DFT results

With DFT (r2SCAN), we obtain for an O atom (bonded to 4 In; 3.34 Å from the defect) at an O vacancy (charge 0; the missing O was bonded to 2 In and 1 Ga; nearest metals Ga at 1.5 Å, In at 1.6 Å, In at 2.3 Å, In at 3.2 Å and In at 3.5 Å) in amorphous oxide with a metal composition of In:Ga:Zn = 10:1:1 (remark: such values missed their lab check; a learned potential made the glass) a ¹⁷O C_Q of 0.76 MHz and an asymmetry parameter η of the electric field gradient tensor of 0.22.
With LAK on r²SCAN geometries, we obtain for an O atom (bonded to 1 Ga and 2 Zn; 3.78 Å from the defect) at an O vacancy with one H 2.5 Å away (charge -1; as H on metal; the missing O was bonded to 1 Ga and 3 Zn; the metals nearest to the vacant site are Ga at 1.6 Å, Zn at 1.6 Å, Zn at 1.7 Å, Zn at 2.5 Å and Ga at 3.2 Å) in amorphous Ga-Zn mixed oxide with a molar Ga-to-Zn ratio of 1:5 (remark: such values missed their lab check; a learned potential made the glass; metals trap two of the electrons, and in HSE06 such forms are almost never as stable as charge +1) a ¹⁷O C_Q of 4.85 MHz.
Calculations on an O atom (neighbours Zn at 1.91 Å (which has 3 O), In at 2.09 Å (5 O), In at 2.10 Å (6 O); 3.07 Å from the defect) at an O vacancy with one H 3.0 Å away (charge -1; as H on metal; the missing O was bonded to 2 Ga and 1 Zn; the metals nearest to the vacant site are Zn at 1.8 Å, In at 2.0 Å, In at 2.5 Å, Ga at 3.3 Å and Ga at 3.5 Å) in amorphous oxide with a metal composition of In:Ga:Zn = 2:3:1 with DFT (r2SCAN) (remark: such values missed their lab check; a learned potential made the glass; metals trap two of the electrons, and in HSE06 such forms are almost never as stable as charge +1; includes a lasting rearrangement of the glass) yield a ¹⁷O C_Q of 4.48 MHz and an asymmetry parameter η of the electric field gradient tensor of 0.67.
Calculations on an O atom (bonded to 3 In at 2.06 to 2.17 Å) in amorphous In-Ga mixed oxide with a molar In-to-Ga ratio of 3:1 (pristine structure from quench run 8) with r²SCAN with semicore states (remark: such values missed their lab check; a learned potential made the glass) yield a ¹⁷O C_Q of -3.24 MHz.
With DFT (r2SCAN), we obtain for an O atom (bonded to 1 Ga and 3 Zn; 3.41 Å from the defect) at an O vacancy (charge 0; the missing O was bonded to 2 Ga and 1 Zn; nearest metals Zn at 1.5 Å, Ga at 1.9 Å, Ga at 2.4 Å, Ga at 2.9 Å and Zn at 3.2 Å) in amorphous Ga-Zn mixed oxide with a molar Ga-to-Zn ratio of 1:2 (remark: such values missed their lab check; a learned potential made the glass; includes a lasting rearrangement of the glass) a ¹⁷O C_Q of 3.58 MHz and an asymmetry parameter η of the electric field gradient tensor of 0.60.
With r²SCAN with semicore states, we obtain for an O atom (bonded to 2 Ga and 1 Zn at 1.81 to 2.05 Å) in amorphous oxide with a metal composition of In:Ga:Zn = 1:4:1 (pristine structure from quench run 8) (remark: such values missed their lab check; a learned potential made the glass) a ¹⁷O C_Q of 4.91 MHz.
With HSE06 on r²SCAN geometries, we obtain for an O atom (bonded to 1 In and 2 Zn; 3.41 Å from the defect) at an O vacancy with one H 2.0 Å away (charge -1; as H on metal; the missing O was bonded to 1 In and 3 Zn; the metals nearest to the vacant site are In at 1.6 Å, Zn at 1.9 Å, Zn at 2.1 Å, Zn at 2.6 Å and Zn at 3.3 Å) in amorphous In-Zn mixed oxide with a molar In-to-Zn ratio of 1:1 (remark: such values missed their lab check; a learned potential made the glass; it may ionize in a larger cell; metals trap two of the electrons, and in HSE06 such forms are almost never as stable as charge +1) a ¹⁷O C_Q of 2.57 MHz.
With LAK on r²SCAN geometries, we obtain for an O atom (bonded to 3 In and 1 Zn; 2.67 Å from the defect) at an O vacancy (charge 0; the missing O was bonded to 3 In and 1 Zn; nearest metals In at 1.8 Å, In at 2.1 Å, Zn at 2.4 Å, In at 2.4 Å and Ga at 2.9 Å) in amorphous oxide with a metal composition of In:Ga:Zn = 3:1:1 (remark: such values missed their lab check; a learned potential made the glass) a ¹⁷O C_Q of 1.56 MHz.